{"formula": "As dangling bond backed by one As atom, one Ga atom and one In atom near the Al2O3 interface with the As-terminated (001) face of In0.5Ga0.5As", "case": "1.4 Å into the In0.5Ga0.5As from interface 2, the lower As-terminated (001) face of In0.5Ga0.5As against Al2O3, total charge 0, reaction: among the atoms of As• + H2S, a step that forms As-S", "xc": "r2SCAN+rVV10", "remark": "one path at one site in one model; a more direct path may be much lower; a doubtful saddle; no saddle lies above both ends; not checked against measurements", "energy of the transition state with respect to the neutral dangling bond plus free H2S [eV]": -0.54}